We ran DFT-r2SCAN on orthorhombic NdFe10Si2 (Immm, no. 71) and found that its G-modulus is 77 GPa and its Young modulus is 195 GPa.
We ran r²SCAN+rVV10 on tetragonal CoZn2Sn (P42/mnm, no. 136) and found that its G-modulus is 53 GPa and its Young modulus is 136 GPa.
We ran r²SCAN+U on monoclinic ZnMn2(PO4)2·H2O (P21/c, no. 14) and found that its G-modulus is 38 GPa and its Young modulus is 99 GPa.
When Zr3Pd4As4 (Pm) is calculated with DFT-r2SCAN, the G-modulus is 56 GPa and the Young modulus is 148 GPa.
We ran r²SCAN+rVV10 on tetragonal Pb2TiVO6 (I4mm, no. 107) and found that its G-modulus is 45 GPa and its Young modulus is 111 GPa.
When trigonal Ge3Te2Se (P-3m1, no. 164) is calculated with r²SCAN+rVV10, the G-modulus is 49 GPa and the Young modulus is 114 GPa.
When Pd6GaSb2 (P-62m) is calculated with DFT-r2SCAN, the G-modulus is 38 GPa and the Young modulus is 105 GPa.
When tetragonal Co2Rh3Be4 (I4/mmm, no. 139) is calculated with DFT-r2SCAN, the G-modulus is 109 GPa and the Young modulus is 279 GPa.
We ran DFT-r2SCAN on rhombohedral CdNiO2 (R-3m, no. 166) and found that its G-modulus is 68 GPa and its Young modulus is 182 GPa.
When hexagonal ScNbVMn3 (P63mc, no. 186) is calculated with DFT-r2SCAN, the G-modulus is 65 GPa and the Young modulus is 136 GPa.
We ran DFT-PBEsol on orthorhombic LaFe5P3 (Cmcm, no. 63) and found that its G-modulus is 87 GPa and its Young modulus is 226 GPa.
We ran r²SCAN+U on monoclinic Li2FeO3 (C2/m, no. 12) and found that its G-modulus is 74 GPa and its Young modulus is 179 GPa.
When monoclinic Li8Mn3Ge4O15 (Cm, no. 8) is calculated with r²SCAN+U, the G-modulus is 37 GPa and the Young modulus is 96 GPa.
We ran DFT-r2SCAN on rhombohedral Rb2ThIrO6 (R3, no. 146) and found that its G-modulus is 22 GPa and its Young modulus is 59 GPa.
We ran r²SCAN+U on ZnFe5O8 (F-43m) and found that its G-modulus is 69 GPa and its Young modulus is 183 GPa.
When orthorhombic MgSO4 (Cmcm, no. 63) is calculated with r²SCAN+rVV10, the G-modulus is 58 GPa and the Young modulus is 141 GPa.
When rhombohedral HfMoC2 (R3m, no. 160) is calculated with DFT-r2SCAN, the G-modulus is 201 GPa and the Young modulus is 490 GPa.
We ran DFT-r2SCAN on Cs2HgO2 (I4/mmm) and found that its G-modulus is 10 GPa and its Young modulus is 25 GPa.
When orthorhombic NaSbO3 (Cmcm, no. 63) is calculated with DFT-r2SCAN, the G-modulus is 56 GPa and the Young modulus is 141 GPa.
We ran DFT-PBEsol on tetragonal Mn2Be (I4/mcm, no. 140) and found that its G-modulus is 152 GPa and its Young modulus is 381 GPa.
When rhombohedral Ti2V4CoAl3 (R-3m, no. 166) is calculated with DFT-PBEsol, the G-modulus is 26 GPa and the Young modulus is 73 GPa.
When trigonal LiMgSc5V2N8 (P3m1, no. 156) is calculated with DFT-PBEsol, the G-modulus is 148 GPa and the Young modulus is 356 GPa.
When hexagonal ScBrCl (P63mc, no. 186) is calculated with r²SCAN+rVV10, the G-modulus is 17 GPa and the Young modulus is 42 GPa.
We ran r²SCAN+U on rhombohedral Ba4Mo2TcO12 (R-3m, no. 166) and found that its G-modulus is 46 GPa and its Young modulus is 121 GPa.
We ran DFT-r2SCAN on Mn3Ni24Sn5 (Pm-3m) and found that its G-modulus is 84 GPa and its Young modulus is 219 GPa.
We ran r²SCAN+rVV10 on MnScTi4Se12 (P-31m) and found that its G-modulus is 23 GPa and its Young modulus is 57 GPa.
We ran r²SCAN+U+rVV10 on Ni2Mo3Cl14 (C2/m) and found that its G-modulus is 12 GPa and its Young modulus is 31 GPa.
We ran DFT-r2SCAN on cubic Ti4Fe3Cu (Im-3m, no. 229) (without spin polarization) and found that its G-modulus is 85.3 GPa and its Young modulus is 223 GPa.
We ran r²SCAN+rVV10 on rhombohedral BiGeTe3 (R-3, no. 148) and found that its G-modulus is 14 GPa and its Young modulus is 35 GPa.
We ran DFT-r2SCAN on V8MoGe (P2/m) and found that its G-modulus is 43 GPa and its Young modulus is 121 GPa.
We ran DFT-r2SCAN on hexagonal Mn2CN (P-6m2, no. 187) and found that its G-modulus is 160 GPa and its Young modulus is 372 GPa.
We ran DFT-r2SCAN on monoclinic Li3Y2InF12 (P2/c, no. 13) and found that its G-modulus is 29 GPa and its Young modulus is 77 GPa.